{"formula": "amorphous InGaZnO₄ with a low mass density of 5.53 g cm⁻³", "case": "O atom (bonded to 1 Ga and 3 Zn at 1.93 to 2.01 Å), non-defective cell, melt-quench realization 5", "xc": "r2SCAN with semicore states", "remark": "such values missed their lab check; a learned potential made the glass", "quadrupole coupling C_Q of ¹⁷O [MHz]": 2.22}